Calculated properties

compound & space group & functional & result \\
\hline
NbPt$_{5}$ & Cmmm & r2SCAN meta-GGA & shear modulus of elasticity 88.5 GPa; Young's modulus E 239 GPa; Poisson coefficient 0.35; density 19 g cm⁻³; bulk modulus (K) 262 GPa; Ranganathan–Ostoja-Starzewski anisotropy index 0.31 \\
BaSi$_{6}$Y$_{2}$ & P6/mmm & r2SCAN meta-GGA & main component V$_{zz}$ of the EFG tensor at Si -2.17 ×10²¹ V/m²; Si-site field-gradient asymmetry parameter 0.86 \\
Fe$_{3}$Hf$_{4}$Zn & P4/mmm & r2SCAN meta-GGA & density of states at the Fermi energy including spin-orbit interaction 0.48 per eV per atom; cohesive energy E$_{c}$ including the spin-orbit interaction 5.09 eV atom⁻¹ \\
Hf3VFe4 & P4/mmm & r2SCAN meta-GGA & calculated VBM–CBM gap 0.00 eV \\
CuC$_{10}$N$_{2}$H$_{8}$Cl$_{4}$ & P$\bar{1}$ & HSE06 hybrid DFT & calculated smallest direct gap 3.47 eV \\
BiPSb & P$\bar{1}$ & r2SCAN+rVV10 & calculated band gap with SOC 0.00 eV \\
InLi$_{2}$Pd & F$\bar{4}$3m & r2SCAN meta-GGA & average QTAIM atomic volume of Li 3.6 Å³; average QTAIM atomic volume of Pd 29.7 Å³; average QTAIM atomic volume of In 27.2 Å³ \\
F$_{4}$SeY$_{2}$ & R$\bar{3}$m & HSE06 hybrid DFT & calculated VBM–CBM gap 4.26 eV \\
BiO$_{6}$Ra$_{2}$Tl & I4/m & r2SCAN meta-GGA & average QTAIM atomic volume of Tl 14.8 Å³; average QTAIM atomic volume of Ra 26.1 Å³; average QTAIM atomic volume of Bi 12.4 Å³; average QTAIM atomic volume of O 14.1 Å³ \\
AlLu$_{2}$Si$_{2}$ & Immm & r2SCAN meta-GGA & silicon 3p occupation number per atom 2.9; silicon 3p band centre (filled states only, Fermi level at zero) -3.27 eV \\
F$_{7}$HfPu & P2$_{1}$ & r2SCAN+U & average QTAIM atomic volume of Pu 17.8 Å³; average QTAIM atomic volume of Hf 9.8 Å³; average QTAIM atomic volume of F 16.2 Å³ \\
La6Ir3O & Cmc21 & r2SCAN meta-GGA & shortest La–O distance 2.39 Å; shortest La–Ir distance 2.83 Å \\